DFT results

formula, case, functional, remark, result
oxygen-vacancy–nitrogen complex near the interface of an amorphous Al₂O₃ film on amorphous InGa₃Zn₂O₈, 0.7 angstroms inside the Al₂O₃ (amorphous) from interface 1, HISS, one site in one model; includes a wider rearrangement of the stack; its depth differs with its charge; the same calculation in HSE06 missed its lab check, +3/+2 CTL referenced to the VBM of amorphous InGa₃Zn₂O₈ 1.20 eV
interstitial H near the interface of amorphous HfO2 on amorphous InGa3Zn2O8, "0.9 Å into the amorphous InGa3Zn2O8 from interface 1, bonded to 1 O at charge +1, bonded to 1 O at charge -1", DFT-HSE06, "one site in one model; one charge is only metastable; includes a wider rearrangement of the stack; the H stays a proton, with its electrons on the stack's own atoms; this method missed its lab check", +1/0 CTL referenced to the VBM of amorphous InGa₃Zn₂O₈ 5.13 eV; CTL (+1/0) depth below the a-InGa₃Zn₂O₈ CBM -2.27 eV; +1/0 CTL referenced to the VBM of amorphous HfO₂ 4.59 eV; CTL (+1/0) depth below the a-HfO₂ CBM 0.96 eV; +1/-1 CTL referenced to the VBM of amorphous InGa₃Zn₂O₈ 3.96 eV; CTL (+1/-1) depth below the a-InGa₃Zn₂O₈ CBM -1.10 eV